[r2SCAN with semicore states] low-density non-crystalline InGaZnO4 (mass density 5.24 g/cm³), O atom (bonded to 2 In and 2 Zn at 2.00 to 2.18 Å), non-defective cell, melt-quench realization 8 (remark: such values missed their lab check; a learned potential made the glass): NQCC C_Q for ¹⁷O = -2.52 MHz